[r²SCAN+U and HSE06] FeZrSbO₆ in No. 149: largest shear thickness coupling k2 = 0.0 %, largest clamped film e31f = 0.02 C/m², largest harvesting figure = 0 GPa
[r²SCAN+rVV10 and r²SCAN] ordered Mg₀.₅Hg₀.₅Te in No. 160: largest shear thickness coupling k2 = 1.1 %, largest clamped film e31f = 0.18 C/m², largest harvesting figure = 0.3 GPa
[r²SCAN+rVV10 and r²SCAN] ordered Ba₂SiTe₂.₅Se₁.₅ in No. 1: largest shear thickness coupling k2 = 0.2 %, largest clamped film e31f = 0.07 C/m², largest harvesting figure = 0.05 GPa
[r²SCAN+U and HSE06] KVO(PO₄) in No. 19: largest shear thickness coupling k2 = 0.9 %, largest clamped film e31f = 0.12 C/m², largest harvesting figure = 0.34 GPa
[r2SCAN] CsBe2(BO3)F2 in R32: largest shear thickness coupling k2 = 0.0 %, largest clamped film e31f = 0.02 C/m², largest harvesting figure = 0.01 GPa
[r²SCAN+rVV10 and r²SCAN] BaTe₃ in No. 113: largest shear thickness coupling k2 = 0.0 %, largest clamped film e31f = 0.09 C/m², largest harvesting figure = 0 GPa
[r2SCAN] 15R-SiC in R3m: largest shear thickness coupling k2 = 0.0 %, largest clamped film e31f = 0.03 C/m², largest harvesting figure = 0 GPa
[r2SCAN] SrZn₂Ti₂O₇ in No. 44: largest shear thickness coupling k2 = 9.5 %, largest clamped film e31f = 1.33 C/m², largest harvesting figure = 15.8 GPa
[r²SCAN+U and HSE06] MnTi(SO₄)₃ in No. 161: largest shear thickness coupling k2 = 0.8 %, largest clamped film e31f = 0.21 C/m², largest harvesting figure = 0.42 GPa
[r2SCAN] Ta₂Rh₂GaSb in No. 122: largest shear thickness coupling k2 = 0.5 %, largest clamped film e31f = 0.37 C/m², largest harvesting figure = 0.58 GPa
[r2SCAN] BiZn₂SbO₆ in No. 146: largest shear thickness coupling k2 = 6.3 %, largest clamped film e31f = 0.98 C/m², largest harvesting figure = 1.9 GPa
[r²SCAN+rVV10 and r²SCAN] ordered Hf₀.₅Zr₀.₅Se₀.₅S₂.₅ in No. 6: largest shear thickness coupling k2 = 0.4 %, largest clamped film e31f = 0.12 C/m², largest harvesting figure = 0.12 GPa